Computed values

calcite-type indium borate, gap: HSE06, wavelength: 589, thickness: 500 | r2SCAN with independent particles and HSE06's gap | spread of the absorption onset energy E_onset between polarisations 0.71 eV | absorption coefficient at 589 nm 0.00 per μm | theoretical maximum solar cell efficiency for a film 500 nm thick 0.0 % | high-frequency dielectric constant ε_∞ in the independent-particle approximation 3.20 | Abbe value 56.9
kesterite Ag₂ZnSiSe₄, gap: own, wavelength: 589, thickness: 500 | r2SCAN with independent particles and r2SCANh's gap | spread of the absorption onset energy E_onset between polarisations 0.18 eV | absorption coefficient at 589 nm 0.67 per μm | theoretical maximum solar cell efficiency for a film 500 nm thick 18.7 % | high-frequency dielectric constant ε_∞ in the independent-particle approximation 6.60
monoclinic ordered CuBSe₀.₅S₁.₅ (C2), gap: HSE06, wavelength: 589, thickness: 500 | r2SCAN+rVV10 with independent particles and HSE06's gap | spread of the absorption onset energy E_onset between polarisations 0.22 eV | absorption coefficient at 589 nm 0.00 per μm | theoretical maximum solar cell efficiency for a film 500 nm thick 2.4 % | high-frequency dielectric constant ε_∞ in the independent-particle approximation 7.49
monoclinic AgIn₂AsTe₂ (Cc) | r2SCAN with independent particles and HSE06's gap | spread of the absorption onset energy E_onset between polarisations 0.16 eV | high-frequency dielectric constant ε_∞ in the independent-particle approximation 10.18 | theoretical maximum solar cell efficiency for a film 500 nm thick 23.1 % | absorption coefficient at 589 nm 15.90 per μm
cheremnykhite (Pb₃Zn₃V₂TeO₁₄), gap: HSE06, wavelength: 589, thickness: 500 | r2SCAN with independent particles and HSE06's gap | spread of the absorption onset energy E_onset between polarisations 0.00 eV | absorption coefficient at 589 nm 0.00 per μm | theoretical maximum solar cell efficiency for a film 500 nm thick 0.0 % | high-frequency dielectric constant ε_∞ in the independent-particle approximation 4.08 | Abbe value 26.3
monoclinic Ag₂HgSiSeS₃ (Cm), gap: HSE06, wavelength: 589, thickness: 500 | r2SCAN with independent particles and HSE06's gap | spread of the absorption onset energy E_onset between polarisations 0.38 eV | absorption coefficient at 589 nm 3.86 per μm | theoretical maximum solar cell efficiency for a film 500 nm thick 23.4 % | high-frequency dielectric constant ε_∞ in the independent-particle approximation 6.67
zinc-blende CdTe (F-43m) | r2SCAN with independent particles and G0W0's gap | spread of the absorption onset energy E_onset between polarisations 0.00 eV | high-frequency dielectric constant ε_∞ in the independent-particle approximation 6.85 | absorption coefficient at 589 nm 3.97 per μm; vs expt.: electronic permittivity 7.2 (optical dielectric constant)
tetragonal ordered Hg₀.₅Cd₀.₅BeS₂ (I4̄2m) | r2SCAN+rVV10 with independent particles and HSE06's gap | spread of the absorption onset energy E_onset between polarisations 0.65 eV | high-frequency dielectric constant ε_∞ in the independent-particle approximation 5.83 | theoretical maximum solar cell efficiency for a film 500 nm thick 8.5 % | absorption coefficient at 589 nm 0.00 per μm
monoclinic ordered CuAlSe₁.₅S₀.₅ (C2) | r2SCAN with independent particles and HSE06's gap | spread of the absorption onset energy E_onset between polarisations 0.22 eV | high-frequency dielectric constant ε_∞ in the independent-particle approximation 6.09
monoclinic diindium pentatelluride (C2/m), gap: own, wavelength: 589, thickness: 500 | r2SCAN+rVV10 with independent particles and r2SCAN+rVV10's gap | spread of the absorption onset energy E_onset between polarisations 0.18 eV | absorption coefficient at 589 nm 48.92 per μm | theoretical maximum solar cell efficiency for a film 500 nm thick 17.0 % | high-frequency dielectric constant ε_∞ in the independent-particle approximation 13.96
triclinic TiV₂O₄ (P1̄) | r2SCAN+U with independent particles and r2SCAN+U's gap | spread of the absorption onset energy E_onset between polarisations 1.16 eV | high-frequency dielectric constant ε_∞ in the independent-particle approximation 9.09 | absorption coefficient at 589 nm 9.80 per μm | theoretical maximum solar cell efficiency for a film 30 nm thick 9.27 %
rhombohedral BaGa₂Sb₂O₇ (R32), gap: HSE06, wavelength: 589, thickness: 500 | r2SCAN with independent particles and HSE06's gap | spread of the absorption onset energy E_onset between polarisations 0.36 eV | absorption coefficient at 589 nm 0.00 per μm | theoretical maximum solar cell efficiency for a film 500 nm thick 0.0 % | high-frequency dielectric constant ε_∞ in the independent-particle approximation 3.34 | Abbe value 26.0
orthorhombic barium indate (Ima2) | r2SCAN with independent particles and HSE06's gap | spread of the absorption onset energy E_onset between polarisations 0.16 eV | high-frequency dielectric constant ε_∞ in the independent-particle approximation 3.93 | theoretical maximum solar cell efficiency for a film 500 nm thick 3.3 % | absorption coefficient at 589 nm 0.00 per μm
tetragonal K₂HgSnTe₄ (I4̄2m), gap: HSE06, wavelength: 589, thickness: 500 | r2SCAN with independent particles and HSE06's gap | spread of the absorption onset energy E_onset between polarisations 0.41 eV | absorption coefficient at 589 nm 8.83 per μm | theoretical maximum solar cell efficiency for a film 500 nm thick 18.5 % | high-frequency dielectric constant ε_∞ in the independent-particle approximation 7.89
zinc oxide | r2SCAN with independent particles and HSE06's gap | spread of the absorption onset energy E_onset between polarisations 0.09 eV | high-frequency dielectric constant ε_∞ in the independent-particle approximation 3.78 | theoretical maximum solar cell efficiency for a film 500 nm thick 11.9 % | absorption coefficient at 589 nm 0.00 per μm; vs expt.: electronic permittivity 3.72 (2H)
orthorhombic iron vanadate (Cmcm), gap: HSE06, wavelength: 193, thickness: 500 | r2SCAN+U with independent particles and HSE06's gap | spread of the absorption onset energy E_onset between polarisations 0.04 eV | absorption coefficient at 193 nm 89.70 per μm | theoretical maximum solar cell efficiency for a film 500 nm thick 1.0 % | high-frequency dielectric constant ε_∞ in the independent-particle approximation 4.93 | Abbe value 14.7
InS (P63/mmc) | r2SCAN+rVV10 with independent particles and HSE06's gap | spread of the absorption onset energy E_onset between polarisations 1.36 eV | high-frequency dielectric constant ε_∞ in the independent-particle approximation 6.53 | theoretical maximum solar cell efficiency for a film 500 nm thick 24.5 % | absorption coefficient at 589 nm 2.13 per μm
monoclinic DySb₃S₆ (P2₁/m) | r2SCAN+rVV10 with independent particles and HSE06's gap | spread of the absorption onset energy E_onset between polarisations 0.22 eV | high-frequency dielectric constant ε_∞ in the independent-particle approximation 9.11 | absorption coefficient at 589 nm 1.70 per μm
Cu2HgSiTeS3 (Cm), gap: own, wavelength: 589, thickness: 500 | r2SCAN with independent particles and r2SCANh's gap | spread of the absorption onset energy E_onset between polarisations 0.19 eV | absorption coefficient at 589 nm 7.71 per μm | theoretical maximum solar cell efficiency for a film 500 nm thick 28.9 % | high-frequency dielectric constant ε_∞ in the independent-particle approximation 8.43
orthorhombic MgGaO(BO₃) (Pnma), gap: HSE06, wavelength: 589, thickness: 500 | r2SCAN with independent particles and HSE06's gap | spread of the absorption onset energy E_onset between polarisations 1.13 eV | absorption coefficient at 589 nm 0.00 per μm | theoretical maximum solar cell efficiency for a film 500 nm thick 0.0 % | high-frequency dielectric constant ε_∞ in the independent-particle approximation 3.00 | Abbe value 65.1
stannite CuZn₂GaSe₄ | r2SCAN+rVV10 with independent particles and HSE06's gap | spread of the absorption onset energy E_onset between polarisations 0.07 eV | high-frequency dielectric constant ε_∞ in the independent-particle approximation 6.90 | theoretical maximum solar cell efficiency for a film 500 nm thick 23.2 % | absorption coefficient at 589 nm 3.05 per μm
YSb3Te6 (R3m) | r2SCAN+D4 with independent particles and HSE06's gap | spread of the absorption onset energy E_onset between polarisations 0.02 eV | theoretical maximum solar cell efficiency for a film 500 nm thick 22.7 % | high-frequency dielectric constant ε_∞ in the independent-particle approximation 25.34 | absorption coefficient at 589 nm 70.79 per μm
triclinic CsSb₂S₄ (P1̄) | r2SCAN+rVV10 with independent particles and HSE06's gap | spread of the absorption onset energy E_onset between polarisations 0.29 eV | high-frequency dielectric constant ε_∞ in the independent-particle approximation 7.26 | absorption coefficient at 589 nm 0.00 per μm
trigonal AlGeTe₃ (P3̄1m) | r2SCAN with independent particles and HSE06's gap | spread of the absorption onset energy E_onset between polarisations 0.02 eV | high-frequency dielectric constant ε_∞ in the independent-particle approximation 11.56 | theoretical maximum solar cell efficiency for a film 500 nm thick 22.8 % | absorption coefficient at 589 nm 8.64 per μm